Relaxed structures from a DFT study of Ga on Si's site near the interface of Si3N4 on the polar faces of Al0.25Ga0.75N

They can include metastable forms and reference structures, such as a clean host or a free molecule. Learned potentials proposed many of the starting structures, and made any amorphous part.

A periodic cell (Al20Ga56H21N146Si49, charge +1), relaxed in r2SCAN:
292
Lattice="11.4786 0 0 -0.4415 11.4701 0 -0.3003 -0.2072 23.7841" pbc="T T T"
H 7.255 10.347 0.031
N 10.189 1.21 0.479
N 0.034 6.636 0.544
N 9.165 4.426 0.696
N 6.986 1.994 0.804
N 3.845 2.713 0.849
N 6.072 5.044 0.776
N 2.12 8.9 0.846
N 10.555 9.688 0.827
N 4.299 11.081 0.787
N 8.293 7.38 0.929
N 5.232 8.048 0.922
N 1.631 0.431 0.995
N 0.734 3.501 0.992
N 3.083 5.795 0.995
N 7.459 10.433 1.015
Ga 8.745 2.51 1.242
Ga 10.13 7.86 1.338
Al 9.241 10.98 1.32
Ga 6.536 0.291 1.442
Al 0.376 1.696 1.401
Ga 5.688 3.203 1.416
Ga 10.948 4.869 1.427
Ga 1.762 7.056 1.391
Al 0.828 10.178 1.425
Ga 3.374 0.906 1.46
Ga 2.544 4.063 1.474
Ga 7.827 5.582 1.459
Al 4.766 6.279 1.469
Ga 3.895 9.335 1.511
Ga 6.98 8.643 1.552
N 9.22 10.94 3.24
N 0.352 1.734 3.316
N 8.788 2.519 3.262
N 10.95 4.857 3.346
N 10.098 7.848 3.3
N 0.858 10.079 3.331
N 6.522 0.212 3.385
N 3.484 0.956 3.401
N 5.659 3.326 3.373
N 2.579 4.061 3.429
N 7.814 5.553 3.381
N 4.811 6.332 3.383
N 1.731 7.113 3.381
N 3.891 9.325 3.433
N 6.94 8.617 3.46
Ga 6.998 2.02 3.944
Al 3.035 5.83 3.949
Ga 10.538 9.654 3.939
Ga 1.681 0.442 3.953
Ga 10.083 1.24 3.964
Ga 3.902 2.758 4.005
Ga 0.794 3.519 3.971
Ga 9.192 4.291 3.968
Al 6.081 5.061 3.989
Ga -0.044 6.614 4.01
Ga 8.327 7.347 3.986
Al 5.211 8.084 4.027
Al 2.134 8.859 4.009
Ga 7.45 10.437 3.98
Ga 4.343 11.146 4.05
N 1.694 0.458 5.917
N 10.091 1.229 5.914
N 6.985 1.961 5.916
N 3.893 2.751 5.947
N 0.773 3.544 5.933
N 9.246 4.302 5.918
N 6.101 5.047 5.874
N 2.994 5.847 5.869
N 8.333 7.363 5.923
N 5.188 8.131 5.905
N 2.161 8.853 5.91
N 10.534 9.655 5.891
N 7.42 10.457 5.932
N -0.032 6.564 5.959
N 4.367 11.131 5.999
Al 6.546 0.215 6.543
Ga 8.758 2.502 6.529
Ga 5.668 3.261 6.547
Ga 2.564 4.051 6.536
Al 10.979 4.803 6.532
Ga 7.871 5.561 6.509
Ga 4.771 6.322 6.534
Al 1.718 7.098 6.509
Ga 10.11 7.877 6.543
Ga 6.975 8.645 6.514
Al 3.891 9.367 6.537
Ga 3.453 0.964 6.581
Ga 0.382 1.739 6.571
Ga 0.828 10.144 6.566
Ga 9.208 10.917 6.555
N 6.537 0.216 8.448
N 10.992 4.791 8.431
N 7.826 5.555 8.446
N 1.727 7.096 8.398
N 3.922 9.33 8.427
N 3.423 1.002 8.544
N 0.418 1.701 8.544
N 8.758 2.503 8.471
N 5.631 3.284 8.508
N 2.611 4.006 8.5
N 4.827 6.316 8.493
N 10.106 7.912 8.486
N 6.945 8.626 8.459
N 0.847 10.191 8.539
N 9.213 10.915 8.507
Ga 9.199 4.313 9.038
Ga -0.04 6.603 9.036
Ga 8.315 7.361 9.024
Al 5.223 8.092 9.039
Ga 10.089 1.236 9.121
Ga 6.982 1.998 9.101
Al 3.899 2.756 9.114
Ga 0.84 3.517 9.142
Al 6.108 5.034 9.061
Ga 3.021 5.814 9.101
Ga 2.155 8.858 9.123
Ga 7.429 10.408 9.091
Ga 4.311 11.134 9.076
Al 1.718 0.455 9.182
Ga 10.559 9.693 9.198
N 8.346 7.381 10.935
N 5.214 8.087 10.929
N 3.905 2.764 11.021
N 9.196 4.314 10.964
N 6.132 5.002 10.958
N -0.015 6.643 10.961
N 4.266 11.049 11.019
N 1.69 0.455 11.112
N 10.073 1.297 11.068
N 7.042 1.98 11.077
N 0.822 3.497 11.148
N 2.969 5.839 11.056
N 2.182 8.804 11.093
N 7.435 10.411 11.054
N 10.561 9.754 11.22
Ga 10.968 4.868 11.533
Ga 6.47 0.165 11.593
Al 8.79 2.579 11.588
Ga 5.676 3.229 11.631
Ga 7.866 5.621 11.589
Ga 4.789 6.275 11.56
Ga 10.101 7.901 11.607
Ga 6.988 8.599 11.568
Al 3.93 9.268 11.613
Ga 3.48 0.964 11.723
Al 0.354 1.709 11.668
Al 1.671 7.07 11.681
Ga 2.608 4.054 11.78
Ga 9.136 11.025 11.76
Ga 0.944 10.116 11.869
H 0.232 1.528 13.25
H 3.739 1.128 13.303
N 6.107 0.006 13.428
N 8.943 2.948 13.397
N 10.791 5.203 13.463
N 8.073 5.774 13.511
N 5.009 6.112 13.465
N 9.996 7.814 13.504
N 6.983 8.289 13.46
N 1.403 7.138 13.562
N 4.061 8.693 13.566
N 5.586 3.142 13.748
N 2.972 4.271 13.683
N 9.034 -0.004 13.81
N 1.573 9.821 13.821
H 6.563 3.389 13.949
H -0.02 4.534 13.877
Si 9.148 4.567 13.946
Si 8.397 7.42 14.017
H 4.262 9.629 13.958
Si -0.213 6.838 14.126
Si 5.494 7.629 14.051
Si 4.587 4.656 14.229
H 0.451 2.666 14.306
Si 2.388 8.342 14.323
Si 5.628 1.342 14.447
H 9.335 10.972 14.359
Si 6.972 11.18 14.489
Si 8.851 1.719 14.569
N 0.552 3.402 15.02
Si 0.898 10.602 15.111
N 7.273 1.383 15.152
Si 2.16 3.926 15.15
N 1.536 0.807 15.373
N 10.675 10.654 15.538
N 9.203 4.327 15.617
N 3.351 2.771 15.738
N 8.47 7.861 15.725
N 4.668 0.49 15.772
N 10.102 1.841 15.776
N 5.697 7.661 15.762
N 6.595 10.185 15.799
N -0.378 6.795 15.879
Si 10.613 3.462 16.045
N 4.728 4.845 15.957
N 2.814 8.046 16.014
Si -0.094 0.813 16.139
Si 3.033 1.181 16.131
H 9.041 5.124 16.218
N 1.958 5.271 16.27
Si 7.043 8.596 16.304
Si 9.811 7.589 16.759
Si 4.381 7.939 16.753
N 1.288 10.024 16.751
Si 5.28 10.882 16.788
H 6.456 2.084 16.947
Si 4.567 3.361 16.853
Si 0.497 5.76 17.021
Si 3.457 5.41 17.067
Si -0.36 10.205 17.157
N 4.246 9.591 17.377
N 11.077 4.216 17.486
Si 2.514 9.174 17.454
N 5.716 2.38 17.591
H 6.825 6.043 17.696
N 2.597 1.356 17.781
N 10.305 8.922 17.8
N -0.126 0.324 17.867
N 6.845 0.135 18.048
N 9.412 6.442 17.96
N 4.075 6.713 17.956
N 7.089 8.779 18.015
H 1.971 0.651 18.146
N 3.509 4.009 18.06
H 8.75 2.136 18.507
N 0.608 6.755 18.456
Si 7.939 5.992 18.656
Si 7.373 10.376 18.75
Si 2.703 2.723 18.805
Si 10.061 3.885 18.927
Si 5.895 1.295 19.038
N 9.653 2.207 18.969
N 8.367 4.439 19.224
Si 10.578 6.515 19.247
N 2.119 8.852 19.187
Si 10.379 0.698 19.286
N 8.986 10.686 19.358
Si 10.107 9.312 19.496
Si 6.513 8.135 19.573
Si 4.286 6.288 19.68
N 5 -0.096 19.826
Si 1.614 7.28 19.801
N 3.908 2.256 19.916
N 1.364 3.03 19.863
N 10.964 4.973 19.936
N 5.423 4.908 20.012
N 2.584 5.88 20.121
N 7.513 6.874 20.104
N 4.906 7.927 20.128
N 9.895 7.782 20.182
N 6.657 9.751 20.188
N 2.169 0.309 20.335
N 6.433 2.488 20.258
Si 7.115 4.067 20.319
N -0.027 9.901 20.448
Si 1.727 10.061 20.43
Si 1.172 4.666 20.492
Si 4.914 3.368 20.624
Si 3.8 0.719 20.658
Si 4.792 9.723 20.67
Si 1.163 1.576 20.933
N 11.004 0.953 21.007
H -0.388 10.711 20.975
N 0.689 7.402 21.402
Si 8.699 7.363 21.352
H 0.166 8.275 21.368
N 3.134 9.87 21.544
Si 7.261 10.069 21.795
N 8.347 0.249 22.008
N 7.282 4.409 22.049
H 7.526 0.826 22.227
N 0.835 4.897 22.16
N 9.547 6.02 22.214
N 8.211 8.731 22.203
N 4.147 0.933 22.327
N 9.85 3.009 22.285
N 4.494 3.645 22.267
N 5.531 10.102 22.28
Si 9.742 1.276 22.358
N 1.781 2.196 22.393
H 5.342 6.165 22.415
Si -0.153 6.242 22.503
Si 8.89 4.406 22.699
Si 5.713 4.789 22.807
Si 4.066 10.811 22.825
Si 3.452 2.386 22.911
Ga 0.286 3.298 22.901
H 1.897 8.671 23.609
H 10.199 9.454 23.587
H 7.935 7.335 23.702
H 4.964 7.902 23.685

A periodic cell (Al20Ga56H21N146Si49, charge -1), relaxed in r2SCAN:
292
Lattice="11.4786 0 0 -0.4415 11.4701 0 -0.3003 -0.2072 23.7841" pbc="T T T"
H 7.269 10.346 0.034
N 10.189 1.207 0.49
N 0.036 6.631 0.548
N 9.167 4.425 0.701
N 6.991 1.992 0.812
N 6.076 5.04 0.782
N 10.557 9.682 0.839
N 4.304 11.076 0.789
N 3.847 2.709 0.852
N 8.296 7.378 0.933
N 5.237 8.044 0.932
N 2.12 8.894 0.858
N 1.629 0.412 0.993
N 0.74 3.495 1
N 3.096 5.796 0.996
N 7.465 10.431 1.021
Ga 8.753 2.505 1.233
Ga 10.139 7.851 1.334
Al 9.248 10.981 1.321
Ga 6.533 0.289 1.435
Ga 3.357 0.898 1.448
Al 0.395 1.681 1.394
Ga 5.684 3.198 1.408
Ga 10.957 4.864 1.42
Ga 1.779 7.039 1.381
Al 0.834 10.183 1.434
Ga 2.554 4.076 1.468
Ga 7.828 5.577 1.456
Al 4.756 6.27 1.474
Ga 6.983 8.64 1.55
Ga 3.895 9.332 1.509
N 9.222 10.937 3.247
N 0.35 1.734 3.321
N 8.79 2.518 3.268
N 10.952 4.856 3.348
N 10.097 7.845 3.304
N 0.857 10.067 3.346
N 6.524 0.208 3.387
N 3.49 0.953 3.402
N 5.661 3.325 3.375
N 2.58 4.051 3.435
N 7.817 5.551 3.385
N 4.824 6.333 3.396
N 1.729 7.112 3.39
N 3.893 9.321 3.437
N 6.944 8.617 3.463
Ga 1.683 0.439 3.932
Ga 6.999 2.019 3.934
Al 3.037 5.825 3.927
Ga 10.54 9.649 3.938
Ga 10.088 1.241 3.961
Ga 3.902 2.754 4
Ga 0.799 3.516 3.964
Ga 9.197 4.289 3.963
Al 6.084 5.059 3.988
Ga -0.039 6.612 4.006
Ga 8.329 7.345 3.983
Al 5.214 8.081 4.026
Al 2.134 8.851 4.009
Ga 7.452 10.437 3.976
Ga 4.342 11.145 4.045
N 1.695 0.457 5.912
N 10.091 1.227 5.918
N 6.986 1.959 5.915
N 3.896 2.749 5.949
N 0.772 3.544 5.934
N 9.247 4.301 5.92
N 6.104 5.044 5.876
N 2.997 5.846 5.864
N 8.334 7.362 5.925
N 5.191 8.132 5.908
N 2.164 8.852 5.914
N 10.533 9.653 5.896
N 7.42 10.457 5.934
N -0.033 6.562 5.963
N 4.369 11.129 6.001
Al 6.547 0.215 6.54
Ga 8.758 2.501 6.525
Ga 5.668 3.259 6.544
Ga 2.566 4.051 6.527
Al 10.981 4.802 6.53
Ga 7.872 5.559 6.508
Ga 4.771 6.32 6.526
Al 1.72 7.095 6.502
Ga 10.111 7.875 6.542
Ga 6.976 8.645 6.513
Al 3.892 9.367 6.535
Ga 3.453 0.963 6.575
Ga 0.384 1.739 6.564
Ga 0.83 10.145 6.56
Ga 9.209 10.916 6.555
N 6.537 0.217 8.447
N 10.992 4.792 8.43
N 7.826 5.556 8.446
N 1.727 7.097 8.394
N 3.923 9.331 8.426
N 3.423 1.002 8.541
N 0.418 1.701 8.541
N 8.757 2.504 8.47
N 5.632 3.285 8.505
N 2.612 4.007 8.495
N 4.828 6.317 8.489
N 10.106 7.913 8.487
N 6.946 8.628 8.46
N 0.846 10.191 8.536
N 9.212 10.915 8.508
Ga 9.2 4.314 9.038
Ga -0.038 6.604 9.035
Ga 8.315 7.361 9.024
Al 5.223 8.092 9.039
Ga 10.088 1.237 9.119
Ga 6.981 2 9.103
Al 3.899 2.758 9.113
Ga 0.843 3.518 9.14
Al 6.107 5.034 9.061
Ga 3.022 5.815 9.099
Ga 2.154 8.858 9.123
Ga 7.428 10.41 9.095
Ga 4.31 11.136 9.077
Al 1.718 0.454 9.178
Ga 10.56 9.694 9.201
N 8.345 7.383 10.933
N 5.213 8.09 10.925
N 3.904 2.766 11.013
N 9.196 4.317 10.962
N 6.13 5.003 10.955
N 2.967 5.844 11.047
N -0.014 6.644 10.958
N 4.265 11.052 11.018
N 1.687 0.455 11.103
N 10.07 1.298 11.065
N 7.041 1.984 11.075
N 0.82 3.497 11.143
N 2.182 8.808 11.09
N 7.432 10.415 11.057
N 10.56 9.757 11.221
Ga 10.97 4.869 11.537
Ga 6.466 0.172 11.603
Al 8.789 2.583 11.588
Ga 5.67 3.231 11.642
Ga 7.863 5.623 11.594
Ga 4.785 6.276 11.566
Ga 10.101 7.902 11.612
Ga 6.986 8.599 11.571
Al 3.93 9.271 11.616
Ga 3.474 0.97 11.723
Al 0.354 1.709 11.663
Al 1.672 7.073 11.685
Ga 2.606 4.06 11.794
Ga 9.133 11.028 11.769
Ga 0.946 10.119 11.88
H 0.231 1.512 13.24
H 3.701 1.121 13.297
N 6.099 0.022 13.435
N 8.947 2.951 13.393
N 10.797 5.206 13.462
N 8.078 5.775 13.509
N 5.011 6.118 13.461
N 9.995 7.821 13.503
N 6.985 8.288 13.456
N 1.397 7.156 13.555
N 4.062 8.701 13.562
N 5.581 3.149 13.736
N 2.957 4.285 13.664
N 9.029 0.001 13.811
N 1.577 9.835 13.82
H 6.554 3.403 13.947
H -0.013 4.539 13.883
Si 9.152 4.571 13.946
Si 8.399 7.421 14.018
H 4.263 9.634 13.96
Si -0.21 6.846 14.127
Si 5.494 7.627 14.051
Si 4.559 4.665 14.221
H 0.453 2.656 14.303
Si 2.386 8.348 14.325
H 9.328 10.978 14.366
Si 5.619 1.355 14.469
Si 6.964 11.193 14.496
Si 8.85 1.728 14.574
N 0.558 3.398 15.008
Si 2.179 3.908 15.13
Si 0.9 10.609 15.116
N 7.273 1.395 15.155
N 1.533 0.811 15.376
N 10.675 10.655 15.536
N 9.207 4.323 15.612
N 3.378 2.747 15.71
N 8.469 7.864 15.721
N 4.669 0.478 15.78
N 10.108 1.842 15.77
N 5.696 7.668 15.759
N 6.596 10.19 15.799
N 4.714 4.845 15.949
N -0.38 6.796 15.875
Si 10.624 3.463 16.038
N 2.812 8.052 16.008
Si -0.091 0.814 16.146
Si 3.028 1.187 16.148
H 9.049 5.115 16.222
N 1.954 5.263 16.252
Si 7.042 8.601 16.306
Si 4.546 3.355 16.847
Si 9.81 7.589 16.76
Si 4.376 7.937 16.752
N 1.287 10.024 16.752
Si 5.278 10.878 16.798
H 6.45 2.093 16.954
Si 0.503 5.757 17.018
Si 3.447 5.403 17.063
Si -0.363 10.205 17.16
N 4.247 9.585 17.382
N 11.081 4.214 17.476
Si 2.513 9.172 17.46
N 5.708 2.387 17.593
H 6.823 6.048 17.691
N 2.592 1.363 17.788
N 10.298 8.924 17.796
N -0.134 0.323 17.865
N 9.405 6.435 17.947
N 4.068 6.71 17.949
N 6.847 0.137 18.05
N 7.088 8.783 18.015
N 3.496 4.011 18.057
H 2.058 0.619 18.21
N 0.608 6.761 18.445
H 8.729 2.142 18.553
Si 7.934 5.993 18.655
Si 2.692 2.732 18.807
Si 7.373 10.377 18.753
Si 10.063 3.89 18.923
Si 5.89 1.3 19.039
N 9.655 2.21 18.966
N 8.357 4.435 19.215
Si 10.575 6.513 19.238
N 2.118 8.855 19.189
Si 10.38 0.698 19.291
N 8.985 10.686 19.362
Si 10.108 9.304 19.502
Si 6.51 8.129 19.575
Si 4.275 6.285 19.678
N 4.994 -0.09 19.826
Si 1.607 7.279 19.804
N 3.894 2.265 19.928
N 1.345 3.033 19.854
N 10.944 4.976 19.93
N 5.416 4.907 20.02
N 2.579 5.883 20.117
N 7.501 6.863 20.102
N 4.9 7.928 20.122
N 9.895 7.777 20.173
N 6.654 9.748 20.187
N 2.169 0.311 20.347
N 6.428 2.49 20.261
Si 7.106 4.074 20.318
N -0.025 9.907 20.438
Si 1.726 10.064 20.436
Si 1.144 4.662 20.496
Si 4.907 3.37 20.63
Si 3.798 0.725 20.667
Si 4.785 9.721 20.67
Si 1.168 1.587 20.944
N 11.005 0.953 21.009
H -0.381 10.728 20.951
Si 8.701 7.361 21.335
N 0.7 7.408 21.409
H 0.16 8.269 21.363
N 3.138 9.866 21.544
Si 7.259 10.065 21.793
N 8.351 0.246 22.013
N 7.284 4.407 22.052
H 7.531 0.822 22.235
N 0.838 4.903 22.163
N 9.544 6.024 22.22
N 8.209 8.726 22.198
N 4.153 0.935 22.333
N 9.85 3.008 22.296
N 4.496 3.646 22.275
N 5.532 10.101 22.282
Si 9.749 1.279 22.352
N 1.784 2.2 22.395
H 5.352 6.167 22.426
Si -0.148 6.239 22.491
Si 8.896 4.406 22.696
Si 5.712 4.785 22.808
Si 4.063 10.813 22.821
Si 3.437 2.385 22.908
Ga 0.307 3.303 22.903
H 1.892 8.672 23.62
H 10.213 9.455 23.598
H 7.943 7.33 23.704
H 4.964 7.892 23.695

A periodic cell (Al20Ga56H21N146Si49, net moment 1 μB), relaxed in r2SCAN:
292
Lattice="11.4786 0 0 -0.4415 11.4701 0 -0.3003 -0.2072 23.7841" pbc="T T T"
H 7.257 10.355 0.027
N 10.196 1.212 0.487
N 0.036 6.643 0.544
N 9.165 4.432 0.698
N 6.99 1.999 0.803
N 6.073 5.049 0.774
N 2.126 8.906 0.828
N 10.556 9.695 0.81
N 4.302 11.082 0.786
N 3.85 2.718 0.852
N 8.294 7.388 0.923
N 5.237 8.051 0.922
N 0.732 3.52 0.995
N 3.097 5.806 0.983
N 7.463 10.437 1.012
N 1.642 0.453 1.052
Ga 8.745 2.521 1.233
Ga 10.133 7.855 1.326
Al 9.241 10.988 1.314
Ga 6.546 0.297 1.435
Al 0.338 1.749 1.408
Ga 5.697 3.216 1.41
Ga 10.947 4.889 1.42
Ga 1.778 7.043 1.374
Al 0.822 10.135 1.414
Ga 3.438 0.928 1.474
Ga 2.552 4.093 1.464
Ga 7.825 5.588 1.451
Al 4.758 6.279 1.469
Ga 6.982 8.647 1.546
Ga 3.902 9.333 1.505
N 9.222 10.945 3.236
N 0.361 1.73 3.31
N 8.795 2.524 3.261
N 10.953 4.864 3.344
N 10.102 7.858 3.292
N 0.863 10.1 3.309
N 6.524 0.218 3.382
N 3.484 0.958 3.401
N 5.663 3.332 3.371
N 2.581 4.062 3.426
N 7.818 5.56 3.377
N 4.823 6.341 3.388
N 1.729 7.127 3.377
N 3.894 9.33 3.428
N 6.944 8.624 3.456
Ga 7.001 2.027 3.94
Al 3.039 5.838 3.929
Ga 10.536 9.659 3.933
Ga 1.686 0.451 3.974
Ga 10.083 1.243 3.963
Ga 3.905 2.774 4.006
Ga 0.803 3.532 3.967
Ga 9.196 4.298 3.965
Al 6.086 5.069 3.988
Ga -0.038 6.622 4.006
Ga 8.33 7.353 3.982
Al 5.216 8.086 4.025
Al 2.139 8.862 4.003
Ga 7.451 10.441 3.978
Ga 4.35 11.146 4.05
N 1.697 0.463 5.921
N 10.095 1.233 5.91
N 6.988 1.964 5.912
N 3.896 2.754 5.944
N 0.773 3.548 5.928
N 9.248 4.307 5.916
N 6.105 5.051 5.872
N 2.996 5.853 5.859
N 8.336 7.369 5.919
N 5.19 8.139 5.903
N 2.161 8.863 5.902
N 10.54 9.661 5.883
N 7.423 10.463 5.929
N -0.031 6.569 5.956
N 4.37 11.136 5.996
Al 6.55 0.221 6.544
Ga 8.759 2.508 6.528
Ga 5.672 3.267 6.548
Ga 2.567 4.059 6.532
Al 10.981 4.809 6.53
Ga 7.873 5.566 6.51
Ga 4.772 6.327 6.529
Al 1.72 7.102 6.503
Ga 10.112 7.881 6.543
Ga 6.977 8.65 6.516
Al 3.893 9.372 6.537
Ga 3.459 0.971 6.587
Ga 0.382 1.748 6.576
Ga 0.83 10.147 6.572
Ga 9.211 10.921 6.556
N 6.538 0.221 8.446
N 10.994 4.795 8.426
N 7.828 5.56 8.444
N 1.729 7.102 8.391
N 3.923 9.335 8.424
N 3.425 1.006 8.542
N 0.419 1.705 8.542
N 8.759 2.507 8.468
N 5.633 3.289 8.504
N 2.613 4.011 8.493
N 4.829 6.321 8.487
N 10.108 7.918 8.482
N 6.946 8.631 8.458
N 0.847 10.195 8.537
N 9.214 10.918 8.505
Ga 9.201 4.318 9.041
Ga -0.037 6.608 9.037
Ga 8.317 7.365 9.027
Al 5.224 8.095 9.042
Ga 10.088 1.24 9.124
Ga 6.982 2.003 9.107
Al 3.9 2.763 9.118
Ga 0.843 3.523 9.146
Al 6.109 5.038 9.064
Ga 3.022 5.819 9.102
Ga 2.156 8.861 9.129
Ga 7.429 10.413 9.098
Ga 4.312 11.138 9.083
Al 1.719 0.458 9.185
Ga 10.56 9.697 9.208
N 8.347 7.384 10.934
N 5.214 8.091 10.926
N 3.905 2.768 11.015
N 9.197 4.317 10.962
N 6.131 5.004 10.956
N 2.968 5.844 11.047
N -0.014 6.645 10.958
N 4.266 11.053 11.02
N 1.688 0.456 11.105
N 10.07 1.298 11.066
N 7.041 1.984 11.075
N 0.821 3.498 11.144
N 2.183 8.809 11.091
N 7.433 10.415 11.057
N 10.56 9.758 11.222
Ga 10.97 4.87 11.539
Ga 6.467 0.172 11.606
Al 8.789 2.583 11.591
Ga 5.672 3.233 11.646
Ga 7.864 5.623 11.596
Ga 4.786 6.276 11.569
Ga 10.102 7.903 11.615
Ga 6.987 8.6 11.574
Al 3.932 9.271 11.621
Ga 3.476 0.972 11.727
Al 0.354 1.709 11.667
Al 1.673 7.073 11.687
Ga 2.607 4.061 11.797
Ga 9.133 11.029 11.774
Ga 0.947 10.119 11.883
H 0.229 1.508 13.243
H 3.705 1.122 13.301
N 6.098 0.017 13.436
N 8.947 2.948 13.396
N 10.798 5.202 13.463
N 8.079 5.772 13.51
N 5.011 6.114 13.464
N 9.997 7.818 13.506
N 6.985 8.285 13.459
N 1.398 7.152 13.556
N 4.063 8.697 13.565
N 5.582 3.146 13.738
N 2.958 4.279 13.668
N 9.028 -0.002 13.811
N 1.579 9.831 13.82
H -0.012 4.535 13.883
Si 9.153 4.567 13.948
H 6.555 3.398 13.951
Si 8.4 7.417 14.018
H 4.264 9.63 13.963
Si -0.209 6.841 14.127
Si 5.495 7.623 14.053
Si 4.561 4.66 14.224
H 0.451 2.651 14.303
Si 2.388 8.343 14.325
H 9.327 10.973 14.365
Si 5.617 1.351 14.469
Si 6.963 11.187 14.497
Si 8.847 1.724 14.576
N 0.557 3.391 15.01
Si 2.178 3.901 15.131
Si 0.9 10.604 15.114
N 7.271 1.389 15.159
N 1.532 0.806 15.379
N 10.674 10.649 15.535
N 9.21 4.32 15.615
N 3.377 2.741 15.716
N 8.469 7.857 15.723
N 4.666 0.472 15.785
N 10.104 1.836 15.774
N 5.696 7.66 15.761
N 6.596 10.183 15.801
N -0.379 6.788 15.877
Si 10.624 3.456 16.039
N 4.714 4.838 15.955
N 2.812 8.046 16.011
Si -0.093 0.807 16.143
Si 3.026 1.181 16.151
H 9.05 5.111 16.224
N 1.955 5.255 16.255
Si 7.042 8.593 16.305
Si 9.81 7.58 16.759
Si 4.377 7.93 16.754
N 1.287 10.02 16.753
Si 5.277 10.871 16.796
Si 4.546 3.348 16.85
H 6.446 2.084 16.955
Si 0.505 5.749 17.017
Si 3.447 5.395 17.064
Si -0.364 10.196 17.156
N 4.248 9.578 17.388
N 11.084 4.201 17.482
Si 2.514 9.167 17.455
N 5.708 2.379 17.6
H 6.82 6.04 17.695
N 2.582 1.357 17.794
N 10.3 8.915 17.796
N -0.138 0.313 17.865
N 9.407 6.426 17.949
N 4.066 6.703 17.954
N 7.088 8.773 18.016
N 6.849 0.129 18.052
N 3.495 4.003 18.065
H 2.026 0.619 18.199
N 0.609 6.75 18.447
H 8.751 2.13 18.504
Si 7.936 5.987 18.655
Si 2.694 2.723 18.812
Si 7.372 10.366 18.752
Si 10.061 3.882 18.925
Si 5.899 1.29 19.038
N 9.65 2.2 18.975
N 8.358 4.43 19.219
Si 10.577 6.501 19.237
N 2.119 8.847 19.19
Si 10.372 0.685 19.281
N 8.984 10.673 19.365
Si 10.109 9.292 19.498
Si 6.509 8.12 19.572
Si 4.274 6.278 19.677
N 4.997 -0.099 19.832
Si 1.609 7.272 19.799
N 3.89 2.254 19.935
N 1.363 3.02 19.898
N 10.948 4.964 19.935
N 5.415 4.901 20.025
N 2.577 5.874 20.122
N 7.502 6.857 20.105
N 4.9 7.919 20.126
N 9.9 7.767 20.174
N 6.652 9.739 20.188
N 6.426 2.483 20.267
Si 7.104 4.067 20.316
N 2.166 0.299 20.356
N -0.025 9.895 20.442
Si 1.726 10.05 20.433
Si 1.15 4.663 20.5
Si 4.906 3.362 20.625
Si 3.797 0.715 20.663
Si 4.789 9.709 20.668
Si 1.156 1.561 20.946
N 10.995 0.942 21.011
H -0.385 10.712 20.954
Si 8.704 7.356 21.331
N 0.704 7.399 21.412
H 0.157 8.257 21.361
N 3.137 9.859 21.55
Si 7.263 10.056 21.789
N 8.345 0.243 22.014
N 7.275 4.406 22.053
H 7.522 0.818 22.225
N 0.845 4.892 22.171
N 9.545 6.019 22.22
N 8.22 8.724 22.2
N 4.145 0.927 22.335
Si 9.737 1.28 22.332
N 9.838 3.007 22.293
N 4.482 3.643 22.271
N 5.536 10.092 22.286
N 1.75 2.14 22.446
H 5.333 6.169 22.418
Si -0.146 6.234 22.487
Si 8.886 4.411 22.692
Si 5.703 4.791 22.799
Si 4.069 10.805 22.813
Si 3.449 2.379 22.911
Ga 0.276 3.304 22.896
H 1.91 8.658 23.591
H 10.176 9.447 23.571
H 7.94 7.345 23.695
H 4.967 7.9 23.685
